DFT results

At the PBE level, the (1 1 1) face of L12 Ag3Au (d_slab = 7.2 Å) shows a surface energy per unit area of 0.79 J/m².
According to PET-OMat-S (machine-learned potential), Al6CoCu2Ni (space group P3m1, no. 156) has an E_form of -0.42 eV/atom.
At the PET-OMat-S (machine-learned potential) level, Nb5V2 (space group C2/m) (remark: without LO-TO splitting) shows a highest optical phonon frequency at Γ of 210 1/cm.
At the SevenNet-l3i5 (machine-learned potential) level, a neutral O monovacancy (next to 1 Hf, 1 O and 2 Si) in HfO8Si2Ti (space group Cmmm, no. 65) (24-atom cell, chemical potentials of the pure elements) shows an E_form of 4.30 eV.